crystal & system & theory & result \\
\hline
vapor-phase conversion of MoOCl$_{3}$ and SiH$_{2}$I$_{2}$ into MoOCl$_{2}$I and SiH$_{2}$ClI by exchange of ligands & - & ωB97X-D3(BJ) & Mo–Cl bond distance (reacting bond, first reactant) 2.24 Å; MBO of the reacting Mo–Cl bond in reactant 1 1.09; Mo partial charge in the first reactant (Hirshfeld scheme) 0.76 e; length of the reacting Si–I bond in the second reactant 2.41 Å; Mayer bond order of the second reactant's reacting silicon–iodine bond 1.18; Hirshfeld charge on Si in the second reactant 0.24 e \\
homogeneous gas reaction MoOCl$_{3}$ + SiCl$_{2}$ → MoO(SiCl$_{3}$)Cl$_{2}$ (bond insertion) & - & ωB97X-D3(BJ) & Mo–Cl distance in the product (broken bond) 3.70 Å; BO_Mayer(Mo–Cl) of the broken bond in the product 0.04; length of the newly formed Mo–Si bond in the product 2.47 Å; MBO of the newly formed Mo–Si bond in the product 0.96; length of the newly formed Si–Cl bond in the product 2.03 Å; MBO of the newly formed Si–Cl bond in the product 1.22 \\
prereaction complex for the ligand exchange MoO$_{2}$Cl$_{2}$(g) + AlH(CH$_{3}$)$_{2}$(g) → MoH(O)$_{2}$Cl(g) + Al(CH$_{3}$)$_{2}$Cl(g) & singlet state & ωB97X-D3(BJ) & Mo-Cl bond length (bond that breaks during the reaction) 2.24 Å; MBO(Mo–Cl) for the bond broken during the reaction 1.08; Al-H bond length (bond that breaks during the reaction) 1.69 Å; MBO(Al–H) for the bond broken during the reaction 0.52; Mo-H internuclear distance for the bond formed in going from reactants to products 2.08 Å; Mayer bond order for the molybdenum–hydrogen bond established in the course of the reaction 0.40 \\
the transition state of the gas-phase reaction MoCl5 + HOSiH2OSiH2OH → Mo(OSiH2OSiH2OH)Cl4 + HCl & doublet path; second reactant: a molecular model of a pair of neighbouring silanols; surface modeled: silica & ωB97X-D3(BJ) & Mo-Cl distance (breaking bond) 2.60 Å; MBO of the breaking Mo–Cl bond 0.60; H-O distance (breaking bond) 1.29 Å; MBO of the breaking H–O bond 0.31; r_Mo–O (forming bond) 1.96 Å; MBO of the forming Mo–O bond 0.69 \\
vapor-phase conversion of MoO$_{2}$Cl$_{2}$ and BH$_{3}$ into MoH(O)$_{2}$Cl and BH$_{2}$Cl by exchange of ligands & - & ωB97X-D3(BJ) & Mo–Cl bond distance (reacting bond, first reactant) 2.24 Å; MBO of the reacting Mo–Cl bond in reactant 1 1.00; Mo partial charge in the first reactant (Hirshfeld scheme) 0.89 e; length of the reacting B–H bond in the second reactant 1.20 Å; Mayer bond order of the second reactant's reacting boron–hydrogen bond 0.98; Hirshfeld charge on B in the second reactant 0.18 e \\
the gas-phase abstraction MoOCl3 + SiH3 → MoOCl2 + SiH3Cl & - & ωB97X-D3(BJ) & Mo–Cl bond distance (reacting bond, first reactant) 2.24 Å; MBO of the reacting Mo–Cl bond in reactant 1 1.09; Mo partial charge in the first reactant (Hirshfeld scheme) 0.76 e \\
the gas-phase reaction MoOCl4 + Si(OCH3)(OSiH3)3 → MoO(CH3O)Cl3 + SiCl(OSiH3)3 & second reactant: a molecular model of a methoxy group; surface modeled: silica & ωB97X-D3(BJ) & Mo–Cl bond distance (reacting bond, first reactant) 2.27 Å; MBO of the reacting Mo–Cl bond in reactant 1 1.09; Mo partial charge in the first reactant (Hirshfeld scheme) 0.82 e; length of the reacting Si–O bond in the second reactant 1.62 Å; Mayer bond order of the second reactant's reacting silicon–oxygen bond 1.24; Hirshfeld stockholder charge on the Si atom where the second reactant reacts 0.6 e \\
transition structure for the gas-phase conversion of MoCl$_{5}$ and Si(NH$_{2}$)(OSiH$_{3}$)$_{3}$ into Mo(NH$_{2}$)Cl$_{4}$ and SiCl(OSiH$_{3}$)$_{3}$ & doublet path; second reactant: a molecular model of an amino group on oxide; surface modeled: silicon oxynitride & ωB97X-D3(BJ) & Mo-Cl distance (breaking bond) 2.66 Å; MBO of the breaking Mo–Cl bond 0.44; Si-N distance (breaking bond) 2.34 Å; MBO of the breaking Si–N bond 0.38; r_Mo–N (forming bond) 1.99 Å; MBO of the forming Mo–N bond 0.97 \\
the gas-phase insertion MoCl5 + SiF2 → Mo(SiClF2)Cl4 & - & ωB97X-D3(BJ) & Mo–Cl bond distance (reacting bond, first reactant) 2.28 Å; MBO of the reacting Mo–Cl bond in reactant 1 1.13; Mo partial charge in the first reactant (Hirshfeld scheme) 0.65 e \\
gas-phase proton-transfer reaction MoF$_{5}$ + HCl → MoClF$_{4}$ + HF & - & ωB97X-D3(BJ) & d(Mo–Cl) of the new bond in the first product 2.21 Å; Mo–Cl Mayer bond order in the first product (new bond) 1.17; q_Mo (Hirshfeld, product 1) 0.98 e; H–F internuclear separation for the new bond in the second-listed product 0.93 Å; MBO of the newly formed H–F bond in product 2 0.97 \\
reactant complex for MoOCl$_{4}$(g) + Si(OH)$_{2}$(OSiH$_{3}$)$_{2}$(g) → MoO(OSi(OH)(OSiH$_{3}$)$_{2}$)Cl$_{3}$(g) + HCl(g) & singlet; second reactant: a molecular model of a geminal silanol; surface modeled: silica & ωB97X-D3(BJ) & Mo-Cl bond length (bond that breaks during the reaction) 2.30 Å; MBO(Mo–Cl) for the bond broken during the reaction 1.05; H-O bond length (bond that breaks during the reaction) 0.97 Å; MBO(H–O) for the bond broken during the reaction 0.90; Mo-O internuclear distance for the bond formed in going from reactants to products 2.40 Å; Mayer bond order for the molybdenum–oxygen bond established in the course of the reaction 0.21 \\
the gas-phase reaction MoCl5 + Si(NH2)(OSiH3)3 → Mo(NH2)Cl4 + SiCl(OSiH3)3 & second reactant: a molecular model of an amino group on oxide; surface modeled: silicon oxynitride & ωB97X-D3(BJ) & Mo–Cl bond distance (reacting bond, first reactant) 2.28 Å; MBO of the reacting Mo–Cl bond in reactant 1 1.13; Mo partial charge in the first reactant (Hirshfeld scheme) 0.65 e; length of the reacting Si–N bond in the second reactant 1.70 Å; Mayer bond order of the second reactant's reacting silicon–nitrogen bond 1.31; Hirshfeld stockholder charge on the Si atom where the second reactant reacts 0.58 e \\
gaseous MoCl4(NEtMe)⁻ & triplet, anion of: tetrachloro(ethylmethylamido)molybdenum & ωB97X-D3(BJ) & centre-to-ligand Mo–Cl distance 2.379 Å; R_Mo–N 1.857 Å; smallest ∠(Cl–Mo–Cl) 88 deg; θ$_{max}$(Cl–Mo–Cl) 160 deg; Cl-Mo-N bond angle (min.) 99 deg; max. bond angle Cl-Mo-N 101 deg \\
the reactant complex of the gas-phase protolysis MoCl4 + HCOOH → Mo(HCOO)Cl3 + HCl & triplet & ωB97X-D3(BJ) & Mo-Cl bond length (bond that breaks during the reaction) 2.29 Å; MBO(Mo–Cl) for the bond broken during the reaction 0.93; H-O bond length (bond that breaks during the reaction) 0.99 Å; MBO(H–O) for the bond broken during the reaction 0.89; Mo-O internuclear distance for the bond formed in going from reactants to products 2.24 Å; Mayer bond order for the molybdenum–oxygen bond established in the course of the reaction 0.25 \\
gas-phase proton-transfer reaction MoO$_{2}$Cl$_{2}$ + HCOOH → MoO$_{2}$(HCOO)Cl + HCl & - & ωB97X-D3(BJ) & Mo–Cl bond distance (reacting bond, first reactant) 2.24 Å; MBO of the reacting Mo–Cl bond in reactant 1 1.00; Mo partial charge in the first reactant (Hirshfeld scheme) 0.89 e; length of the reacting H–O bond in the second reactant 0.97 Å; Mayer bond order of the second reactant's reacting hydrogen–oxygen bond 0.95 \\
homogeneous gas reaction MoO$_{2}$Cl$_{2}$ + SiF$_{2}$ → MoO$_{2}$(SiClF$_{2}$)Cl (bond insertion) & - & ωB97X-D3(BJ) & Mo–Cl bond distance (reacting bond, first reactant) 2.24 Å; MBO of the reacting Mo–Cl bond in reactant 1 1.00; Mo partial charge in the first reactant (Hirshfeld scheme) 0.89 e \\
transition state of the gas-phase reaction MoOCl4 + Si(OH)(OSiH3)3 → MoO(OSi(OSiH3)3)Cl3 + HCl & singlet path; second reactant: a molecular model of a lone silanol; surface modeled: silica & ωB97X-D3(BJ) & Mo-Cl distance (breaking bond) 2.75 Å; MBO of the breaking Mo–Cl bond 0.53; H-O distance (breaking bond) 1.22 Å; MBO of the breaking H–O bond 0.37; r_Mo–O (forming bond) 2.02 Å; MBO of the forming Mo–O bond 0.60 \\
prereactive complex in the gas-phase abstraction reaction of MoO$_{2}$Cl$_{2}$ with SiCl$_{3}$ forming MoO$_{2}$Cl and SiCl$_{4}$ & 2S+1 = 2 & ωB97X-D3(BJ) & Mo-Cl bond length (bond that breaks during the reaction) 2.24 Å; MBO(Mo–Cl) for the bond broken during the reaction 1.03; Si-Cl internuclear distance for the bond formed in going from reactants to products 4.42 Å; Mayer bond order for the silicon–chlorine bond established in the course of the reaction 0.00 \\
the gas-phase silylation MoCl4 + SiH2Cl2 → Mo(SiHCl2)Cl3 + HCl & - & ωB97X-D3(BJ) & Mo–Cl bond distance (reacting bond, first reactant) 2.22 Å; MBO of the reacting Mo–Cl bond in reactant 1 1.12; Mo partial charge in the first reactant (Hirshfeld scheme) 0.61 e; length of the reacting H–Si bond in the second reactant 1.47 Å; Mayer bond order of the second reactant's reacting hydrogen–silicon bond 0.94 \\
gaseous MoCl(NMe2)⁺ & quartet, cation of: chloro(dimethylamido)molybdenum & ωB97X-D3(BJ) & R_Mo–Cl 2.211 Å; R_Mo–N 1.823 Å; θ(Cl–Mo–N) 127 deg \\
gaseous MoCl(OH)⁻ & sextet, anion of: chloro(hydroxo)molybdenum & ωB97X-D3(BJ) & R_Mo–Cl 2.474 Å; R_Mo–O 2.060 Å; θ(Cl–Mo–O) 173 deg \\
the reactant complex of the gas-phase protolysis MoCl4 + N2H4 → Mo(NH2NH)Cl3 + HCl & triplet & ωB97X-D3(BJ) & Mo-Cl bond length (bond that breaks during the reaction) 2.26 Å; MBO(Mo–Cl) for the bond broken during the reaction 1.03; H-N bond length (bond that breaks during the reaction) 1.02 Å; MBO(H–N) for the bond broken during the reaction 0.98; Mo-N internuclear distance for the bond formed in going from reactants to products 2.25 Å; Mayer bond order for the molybdenum–nitrogen bond established in the course of the reaction 0.50 \\
gaseous MoCl2I⁺ & triplet, cation of: dichloroiodomolybdenum & ωB97X-D3(BJ) & centre-to-ligand Mo–Cl distance 2.155 Å; R_Mo–I 2.476 Å; θ(Cl–Mo–Cl) 133 deg; θ(Cl–Mo–I) 114 deg \\
reactant complex of the gas-phase protolysis MoO2Cl2 + (CH3)3CNH2 → MoO2((CH3)3CNH)Cl + HCl & singlet state & ωB97X-D3(BJ) & Mo-Cl bond length (bond that breaks during the reaction) 2.35 Å; MBO(Mo–Cl) for the bond broken during the reaction 0.89; H-N bond length (bond that breaks during the reaction) 1.02 Å; MBO(H–N) for the bond broken during the reaction 0.95; Mo-N internuclear distance for the bond formed in going from reactants to products 2.29 Å; Mayer bond order for the molybdenum–nitrogen bond established in the course of the reaction 0.44 \\